{"compound": "Si(110), with one H on each top Si atom", "system": "etch step (*Si)Si(OH)3 + H2O(g) + NH3(g) → *SiH + NH3(g) + Si(OH)4(g) (H2O breaking the last Si-Si back bond, with NH3 as the proton's relay; once the site has reacted with 2 H2O), 1.25 nm² cell", "method": "r²SCAN+rVV10", "remark": "may include the relief of strain in an etched pit", "r(Si–H) (newly formed bond, product) [angstrom]": 1.49}